Computed values

r²SCAN+rVV10 predicts that trigonal Mo$_2$In$_9$S$_4$ (P$\bar{3}$m1) (wavelength: 633, thickness: 10) has a minimum plasma frequency over polarization directions of 1.03 eV, a reflectance at 633 nm of 82 %, a −ε$_1$/ε$_2$ at 633 nm of 1.65, a lightness index L* of 89, a redness (a*) of 5 and a color coordinate b* of 4.

hybrid DFT (HSE06) gives LaScS3 (Pnma) a theoretical band gap of 2.79 eV.

r²SCAN+rVV10 gives orthorhombic NaTi$_2$N$_3$ (Cmc2$_1$) a volumetric mass density of 3.34 g/cm^3 and an E$_{coh}$ per atom of 5.68 eV/atom.

r²SCAN+rVV10 gives orthorhombic KAuSe (Pmma) a theoretical band gap of 1.94 eV.

hybrid DFT (HSE06) gives rhombohedral NaScS$_2$ (R$\bar{3}$m) a theoretical direct band gap of 3.68 eV.

DFT (r2SCAN) gives orthorhombic Ca$_3$GaAs$_3$ (Pnma) a theoretical band gap of 0.74 eV.

r²SCAN+rVV10 gives tetragonal AcTeSe (P4bm) a minimum plasma frequency over polarization directions of 0.79 eV, a flat-surface absorptance averaged over the solar spectrum of 52 %, a −ε$_1$/ε$_2$ at 1064 nm of 1.17, a reflectance at 1064 nm of 62 %, a T$_{vis}$ (daylight, 10 nm thick film) of 84 % and a variation of reflectance R with polarisation at 1064 nm of 59 points.

In the lab, RbF (Fm-3m) shows a density of 3.74 g/cm³ (rock-salt) and a cohesive energy of 169.8 kcal/mol, or 3.682 eV per atom. DFT (r2SCAN) predicts that B1 RbF has a volumetric mass density of 3.88 g/cm^3, an energy relative to competing phases of -527 meV per atom and an E$_{coh}$ per atom of 3.68 eV/atom.

DFT (r2SCAN) gives tetragonal Sr$_3$Bi$_4$I$_2$ (I4/mmm) a flat-surface absorptance averaged over the solar spectrum of 37 %, a −ε$_1$/ε$_2$ at 633 nm of 3.37, a reflectance at 633 nm of 70 %, a T$_{vis}$ (daylight, 10 nm thick film) of 85 % and a variation of reflectance R with polarisation at 633 nm of 68 points.

DFT (r2SCAN) predicts that orthorhombic CrSeBr (Pmmn) has an atomic volume of 25.1 Å^3/atom.

r²SCAN+D4 gives orthorhombic LaO(IO$_3$) (Pca2$_1$) a net spin moment of 0.00 μB per atom.

r²SCAN with spin-orbit coupling gives rhombohedral Cs$_2$HgO (R3m) a proportion of conduction band edge spin polarization along one axis, r2SCAN meta-GGA of 94 %, a r²SCAN spin-splitting energy ΔE at the CBM of 101 meV, a VBM spin splitting (r2SCAN) of 47 meV, a linear spin-splitting coefficient at the conduction band minimum (r2SCAN) of 0.71 eV Å and a valence-band-edge valley splitting calculated with r²SCAN of 47 meV.